Crystal  Case  Method  Remark  Result
low-density non-crystalline InGaZnO4 (mass density 4.75 g/cm³)  O atom (bonded to 1 In, 1 Ga and 1 Zn; 2.16 Å from the defect) at interstitial H (charge +1; as a hydroxyl; nearest metals Ga at 2.4 Å, Zn at 2.5 Å, Zn at 2.7 Å, Zn at 2.7 Å and Zn at 3.2 Å)  r2SCAN meta-GGA  such values missed their lab check; a learned potential made the glass; the sign means little, as η is near 1  quadrupole coupling C_Q of ¹⁷O 2.88 MHz; field-gradient asymmetry η 0.98
a-In–Ga–Zn–O with cation ratio In:Ga:Zn = 4:2:3  O atom (bonded to 3 In at 2.08 to 2.16 Å), pristine structure from quench run 3  HSE06 on r2SCAN geometries  such values missed their lab check; a learned potential made the glass; the sign means little, as η is near 1  quadrupole coupling C_Q of ¹⁷O 4.03 MHz